Simulation summary

atomic F adsorbed on α-cristobalite SiO2(101) with 4.9 NH2 per nm², coverage 0.61 per nm², reacted: HF (with H from the surface, unbound) by RPBE-D3//r2SCAN+rVV10 (remark: not checked against measurements; the surface is metastable, as it has a lower form; other products may be lower) -> reactive adsorption energy from the gas (negative if exothermic) -1.78 eV
SiH2(NEt2)2 adsorbed on bare Si(100), with buckled dimers (p(2×2)), coverage 0.42 per nm², reacted: split into SiC4H12N (on Si) and C4H10N (on Si), 1 Si-N bond opened by RPBE-D3//r2SCAN+rVV10 (remark: the same calculation in r2SCAN+rVV10 missed its lab check; other products may be lower) -> reactive adsorption energy from the gas (negative if exothermic) -2.62 eV